{"formula": "ZnCu2GeS2Te2", "sg": "#5", "xc": "SevenNet-l3i5 (machine-learned potential)", "ΔEf [eV per atom]": -0.3}